Computed values

DFT (r2SCAN) gives diffusion of the interstitial O in bulk C11b WSi2 (remark: not checked against measurements) a diffusion barrier of 0.95 eV.
RPBE predicts that an isolated Ti adatom on C49-type TiSi2(021) with Si termination (ideal cut) (remark: the same calculation in r2SCAN missed its lab check on pure metals' adatoms; uses lower magnetic states in which it wasn't relaxed; another, rearranged cut of this plane is lower; this ideal face wouldn't be stable in equilibrium) has an Em (∥ [100]) of 1.32 eV and an E_f + Em, diffusion ∥ [100], stoichiometric, 300 °C of 2.60 eV.